crystal, symmetry, system, method, result
orthorhombic GaLuNi, "Pnma, no. 62", -, DFT (r2SCAN), stiffness matrix element C44 53.6 GPa; stiffness matrix element C55 20.3 GPa; stiffness matrix element C66 36.2 GPa
monoclinic CeCl6K2Tl, "P21/c, no. 14", -, r²SCAN+U, calculated electronic band gap 2.15 eV
MnNi12Ge3, P4/mmm, -, DFT (r2SCAN), Mn 3d orbital occupancy per atom 5.7; occupied Mn 3d band center relative to the Fermi level -2.64 eV; Ni 3d orbital occupancy per atom 8.9; occupied Ni 3d band center relative to the Fermi level -2.11 eV; Ge 4s orbital occupancy per atom 1.5; occupied Ge 4s band center relative to the Fermi level -9.83 eV
triclinic AuPSe4, "P-1, no. 2", -, r²SCAN+rVV10, CBM effective mass 0.91 m0
cubic CoFeInTi, "F-43m, no. 216", -, DFT (r2SCAN), bulk modulus K 133 GPa
rhombohedral FeO12P3SnSr, "R-3, no. 148", 119Sn Mössbauer parameters, DFT (r2SCAN), isomer shift at Sn nuclei (CaSnO3 or SnO2 standard) -0.27 mm/s; Sn quadrupole splitting 0.06 mm/s; Vzz(Sn) -0.68 ×10²¹ V/m²; electric field gradient asymmetry η at the tin nucleus 0.00
cubic MnRh5Se8, "F-43m, no. 216", -, DFT (r2SCAN), Mn 3d orbital occupancy per atom 5.4; centre of gravity of the occupied Mn 3d states with respect to the top of the valence band -3.13 eV; Rh 4d orbital occupancy per atom 8.0; centre of gravity of the occupied Rh 4d states with respect to the top of the valence band -2.54 eV; Se 4p orbital occupancy per atom 4.4; centre of gravity of the occupied Se 4p states with respect to the top of the valence band -3.76 eV
orthorhombic BaO15V10, "Cmce, no. 64", -, r²SCAN+U, G-modulus 91.2 GPa; E-modulus 233 GPa; Poisson's ratio σ 0.28; theoretical density 5.24 g cm⁻³; bulk modulus B 174 GPa; universal anisotropy index (5G_V/GR + KV/KR − 6) 0.10
tetragonal AcBLi2S4, "I-42m, no. 121", -, DFT (r2SCAN), me* (DOS) 0.45 m0; effective density of states in the conduction band at 300 K 7.7e+18 cm⁻³; energy separation to the next conduction band 2.17 eV; effective mass of holes 0.84 m0; hole density-of-states effective mass 0.83 m0; NV (300 K) 1.9e+19 cm⁻³
rhombohedral Fe3Ga2, "R-3m, no. 166", -, DFT (r2SCAN), local magnetic moment on Fe 2.42 μ_B
rhombohedral Ca2GePd6, "R-3m, no. 166", -, DFT (r2SCAN), Im ε_inter at ħω = 0.5 eV 43; Im ε_inter at ħω = 0.75 eV 31; Im ε_inter at ħω = 1 eV 23; Im ε_inter at ħω = 1.25 eV 22; Im ε_inter at ħω = 1.5 eV 22; Im ε_inter at ħω = 2 eV 19
Gd2SnS5, Pbam, -, DFT (r2SCAN), enthalpy of formation -1.66 eV/atom
Hf3NiAu2Zn3, P-62m, -, DFT (r2SCAN), density of states at the Fermi level with spin-orbit coupling 0.62 per eV per atom
triclinic C36H22F10, "P-1, no. 2", -, r²SCAN+rVV10, me* (DOS) 2.5 m0; effective density of states in the conduction band at 300 K 1e+20 cm⁻³; energy separation to the next conduction band 0.25 eV; effective mass of holes 5.5 m0; hole density-of-states effective mass 7.4 m0; NV (300 K) 5e+20 cm⁻³
Ti2MoZn, P4/mmm, -, DFT (r2SCAN), Ti 3d orbital occupancy per atom 3.0; occupied Ti 3d band center relative to the Fermi level -1.44 eV; Mo 4d orbital occupancy per atom 5.6; occupied Mo 4d band center relative to the Fermi level -1.77 eV; Zn 3d orbital occupancy per atom 9.9; occupied Zn 3d band center relative to the Fermi level -7.13 eV
TlAg2CaCl8, P2/m, -, r²SCAN+rVV10, mean Bader charge on thallium atoms 1.37 e; mean Bader charge on silver atoms 0.78 e; mean Bader charge on calcium atoms 1.60 e; mean Bader charge on chlorine atoms -0.57 e
orthorhombic H2InRb, "Pnma, no. 62", -, DFT (r2SCAN), Rb 4p orbital occupancy per atom 6.0; centre of gravity of the occupied Rb 4p states with respect to the top of the valence band -12.13 eV; In 5s orbital occupancy per atom 1.1; centre of gravity of the occupied In 5s states with respect to the top of the valence band -6.06 eV; In 5p orbital occupancy per atom 2.3; centre of gravity of the occupied In 5p states with respect to the top of the valence band -2.42 eV
HgZrTeO6, P-31c, -, hybrid DFT (HSE06), calculated electronic band gap 2.89 eV
tetragonal CsNb2NdO7, "P4/mmm, no. 123", -, DFT (r2SCAN), me* (DOS) 1.2 m0; effective density of states in the conduction band at 300 K 3.3e+19 cm⁻³; energy separation to the next conduction band 0.11 eV; effective mass of holes 2.7 m0; hole density-of-states effective mass 5.2 m0; NV (300 K) 3e+20 cm⁻³
trigonal CrMoW, "P3m1, no. 156", -, DFT (r2SCAN), small-sphere absorption in water over the 400–700 nm range 8.6 μm²/μm³; small-sphere absorption in water over the 700–1350 nm range 3.3 μm²/μm³
monoclinic Cu5MnNi6, "P2/m, no. 10", -, DFT (r2SCAN), average QTAIM atomic volume of Mn 10.2 Å3; average QTAIM atomic volume of Ni 11.3 Å3; average QTAIM atomic volume of Cu 11.0 Å3
LiPtF6, R-3, -, DFT (r2SCAN), Drude plasma energy ħΩ_p 0.79 eV; RMS Fermi velocity 0.74 ×10⁵ m/s; λ × ρ0 64.4 ×10⁻¹⁶ Ω m²; lowest plasma frequency ωp 0.76 eV; largest principal plasma frequency 0.84 eV; product of bulk resistivity and mean free path (ρ0λ) along the optimal axis 56.1 ×10⁻¹⁶ Ω m²
Li2FeV(PO4)2(OH)2, P-1, -, r²SCAN+U, electron effective mass me* at 8° from c 7.0 m0; effective mass of electrons at an angle of 17° to the normal of the (100) plane 29 m0
Pb2PtPuO6, C2/m, -, r²SCAN+U, volume per atom 15.5 Å^3/atom